PBEsol+D3(BJ) gives Ga4P2AsSb (Cm, #8) a theoretical direct band gap of 0.202 eV.